- O at the Σ5 (310)[001] symmetric tilt grain boundary in fcc Cu, 1.24 solute atoms per nm²: r2SCAN (remark: this method missed its lab check) impurity segregation energy at its preferred segregation site, relative to its preferred site in bulk copper (negative if bound) -1.06 eV